{"formula": "tetragonal HfO2:Al,Nb (P42/nmc, 6.25% Al and 6.25% Nb relative to all cations)", "case": "in-plane cell vectors of the polar phase's (001) plane scaled by -2% biaxial strain, own orientation of lowest energy, one special quasi-random Hf28Al2Nb2O64 cell", "xc": "DFT-r2SCAN", "remark": "the same calculation in r2SCAN+rVV10 missed its lab check; the tetragonal cell is distorted, and is tetragonal only on average", "energy relative to the polar Pca21 film [meV per formula unit]": 23.7}
{"formula": "tetragonal (P42/nmc) Hf0.5Zr0.5O2:La with La at a cation-site fraction of 12.5% and compensating V_O at an O-site fraction of 3.12%", "case": "in-plane cell vectors of the polar phase's (001) plane scaled by +2% biaxial strain, own orientation of lowest energy, one special quasi-random Hf14Zr14La4O62 cell", "xc": "DFT (LDA)", "remark": "the same calculation in r2SCAN+rVV10 missed its lab check; the polar phase is strongly distorted; the tetragonal cell is distorted, and is tetragonal only on average", "energy relative to the polar Pca21 film [meV per formula unit]": -9.5}
{"formula": "P21/c monoclinic phase of ZrO2 with Gd dopants at 12.5% of cation sites and charge-neutralizing O vacancies at 3.12% of sites", "case": "in-plane cell vectors of the polar phase's (001) plane scaled by +2% biaxial strain, own orientation of lowest energy, one special quasi-random Zr28Gd4O62 cell", "xc": "DFT-PBEsol", "remark": "not checked against measurements; a more distorted form of the stress-free polar phase is lower", "energy relative to the polar Pca21 film [meV per formula unit]": -67.2}
{"formula": "tetragonal (P42/nmc) HfO2:Gd with Gd at a cation-site fraction of 6.25% and compensating V_O at an O-site fraction of 1.56%", "case": "in-plane cell vectors of the polar phase's (001) plane scaled by +1% biaxial strain, own orientation of lowest energy, one special quasi-random Hf30Gd2O63 cell", "xc": "DFT-r2SCAN", "remark": "the same calculation in r2SCAN+rVV10 missed its lab check; the tetragonal cell is distorted, and is tetragonal only on average", "energy relative to the polar Pca21 film [meV per formula unit]": 4.9}
{"formula": "polar orthorhombic (Pca21) ZrO2 with Ga on 12.5% of the cation sites and compensating vacancies on 3.12% of the O sites", "case": "clamped to the polar phase's (111) plane at 0% biaxial strain, in its own lowest orientation, one quasi-random Zr28Ga4O62 cell", "xc": "r2SCAN+rVV10", "remark": "not checked against measurements; the polar phase is strongly distorted; the best-oriented polar phase is strongly distorted", "energy relative to the polar Pca21 film [meV per formula unit]": -1.8}
{"formula": "orthorhombic Pca2₁ ZrO2", "case": "coherent with the (101) plane of the polar phase at -3% biaxial strain, in its own most stable orientation", "xc": "DFT-r2SCAN", "remark": "not checked against measurements", "energy relative to the polar Pca21 film [meV per formula unit]": 0.0}
{"formula": "tetragonal HfO2:Y,Nb (P42/nmc, 6.25% Y and 6.25% Nb relative to all cations)", "case": "in-plane cell vectors of the polar phase's (001) plane scaled by -2% biaxial strain, own orientation of lowest energy, one special quasi-random Hf28Y2Nb2O64 cell", "xc": "HSE06 on r2SCAN+rVV10 geometries", "remark": "the same calculation in r2SCAN+rVV10 missed its lab check; the tetragonal cell is distorted, and is tetragonal only on average", "energy relative to the polar Pca21 film [meV per formula unit]": 18.5}
{"formula": "monoclinic (P21/c) ZrO2 with Ce on 12.5% of the cation sites", "case": "clamped to the polar phase's (001) plane at 0% biaxial strain, in its own lowest orientation, one quasi-random Zr28Ce4O64 cell", "xc": "DFT-PBEsol", "remark": "not checked against measurements", "energy relative to the polar Pca21 film [meV per formula unit]": -20.7}